DFT results

Fm-3m Au(111) on Pnma YCrO3(100) by r²SCAN+rVV10 (remark: this method failed a lab check: work of separation) -> ideal work of separation 1.01 J/m2
monoclinic Ni₃Sn₄ (100)/hexagonal Pr (0001) junction by r²SCAN+rVV10 -> ideal work of separation 2.85 J/m2, minimum distance across the interface d_min 2.54 Å, contact potential 0.846 eV
Fm-3m Au(100) on I4/mcm RbN3(112) by r²SCAN+rVV10 (remark: this method failed a lab check: work of separation) -> ideal work of separation 0.495 J/m2
Zn (0001) on a CaF₂ (111) (fluorite structure) substrate by r²SCAN+rVV10 (remark: this method failed a lab check: a work of adhesion's change between two substrates) -> ideal work of separation 0.360 J/m2, work of adhesion (limited to the metal's work of cohesion) 0.357 J/m2, contact angle 112 deg
cubic SiC₂N₄ (110)/trigonal Si₃N₄ (101̄0) interface by r²SCAN+rVV10 with HSE06 band edges -> valence band step from Si₃N₄ to SiC₂N₄ 0.729 eV, conduction band step from Si₃N₄ to SiC₂N₄ 0.149 eV
tetragonal AlGaAs₂ (100) [zincblende (110)]/CsCl-type TlCl (100) interface by r²SCAN+rVV10 with HSE06 band edges -> valence band step from TlCl to AlGaAs₂ 0.319 eV, conduction band step from TlCl to AlGaAs₂ -0.196 eV
Fm-3m Au(111) on R-3m Sr3P2O8(01-15), fit 2 by r²SCAN+rVV10 -> minimum distance across the interface d_min 2.38 Å, interface dipole 0.694 eV
In (101) on a ZrO₂ (001) (baddeleyite structure) substrate by r²SCAN+rVV10 -> interfacial distance 2.21 Å
Pnna BiTaO4(010) on Cmcm Ta3N5(110) by r²SCAN+rVV10 with HSE06 band edges -> valence band step from Ta₃N₅ to BiTaO₄ -1.37 eV, conduction band step from Ta₃N₅ to BiTaO₄ 0.614 eV
Im-3m Nb(110) on R3m MoS2(0001) by r²SCAN+rVV10 -> minimum distance across the interface d_min 2.46 Å, interface dipole -0.194 eV
Pnma PtSi(011) on P4/nbm BaAl2Te4(100) by r²SCAN+rVV10 with HSE06 band edges (remark: this method failed a lab check: a barrier's change between two metals on one substrate) -> Ec − EF at the interface 0.579 eV, EF − Ev at the interface 1.43 eV
monoclinic ZrTe₃ (001)/hexagonal MoN (101̄0) junction by r²SCAN+rVV10 -> ideal work of separation 0.794 J/m2, minimum distance across the interface d_min 2.71 Å, contact potential 0.285 eV
Pd₃Sr/amorphous HfO₂ gate stack by r²SCAN with HSE06 band edges (remark: a learned potential made the glass; doubtful) -> EF − Ev at the interface 3.81 eV
cubic LaMg (110) on rhombohedral GeTe (112̄0) by r²SCAN+rVV10 with HSE06 band edges (remark: this method failed a lab check: a barrier's change between two metals on one substrate) -> Ec − EF at the interface 0.224 eV
P63/mmc AlTi4N3(0001) on Fm-3m GeTe(100) by r²SCAN+rVV10 -> minimum distance across the interface d_min 2.64 Å, interface dipole 0.181 eV
trigonal MgI₂ (011̄1)/cubic GaAs (100) interface, fit 4 by r²SCAN+rVV10 with HSE06 band edges -> valence band step from GaAs to MgI₂ -1.59 eV, conduction band step from GaAs to MgI₂ 1.24 eV